Calculated properties

r2SCAN run on zinc-blende gallium arsenide (F-43m), migration of the Ag interstitial, path: the lowest for long-range travel, charge +1 finished: migration barrier = 0.27 eV
r2SCAN with a full core hole run on amorphous InZnO_x (In/Zn = 2/1), O atom (neighbours In at 2.11 Å (which has 6 O), In at 2.11 Å (5 O), In at 2.20 Å (6 O)), non-defective cell, melt-quench realization 4, spectrum broadened by 1 eV, photon energies calibrated using the experimental ZnO peak (remark: not checked against measurements; a learned potential made the glass) finished: peak cross-section of the O K-edge absorption (1st of 2 peaks) = 1.31 Mb, peak cross-section of the O K-edge absorption (2nd of 2 peaks) = 0.62 Mb
r2SCAN+rVV10 run on NH2/NH-terminated a-Si3N4 (4.3 NH2 nm⁻², 4.3 NH nm⁻²), etch step (*N)2(*NH)Si(NH2) + HF(g) + H2O(g) → (*N)2(*NH)SiF + H2O(g) + NH3(g) (HF replacing NH2, with H2O as the proton's relay), Si site with initial Si-N bond lengths of 1.71, 1.71, 1.81 and 1.85 Å, cleavage of the 1.71 Å bond, 1.16 nm² surface cell (remark: its edge-sharing tetrahedra may be unusually reactive; one patch of a glass that a learned potential made; one site of one small amorphous model; the surface is metastable, as it has a lower form) finished: highest occupied level of the slab (after the step, with any gaseous product gone, relative to vacuum) = -4.74 eV, lowest unoccupied level of the slab (after the step, with any gaseous product gone, relative to vacuum) = -0.88 eV, change in the cell's outward dipole (after the step, with any gaseous product gone, from the surface before the step) = -0.15 e Å
rev-vdW-DF2 run on reaction Rh(MeCp)(chd)* → Rh(cyclo[C(CH2)CHCHCHCH])(chd)* + H* on Rh(111) precovered with 10.2 H per nm², 1.57 nm² cell, chd: 1,3-cyclohexadiene (remark: this method missed its lab check on clean surfaces' barriers; any barrier to entering the layer is left out) finished: energy of the transition state relative to the gas-phase reactant = -0.79 eV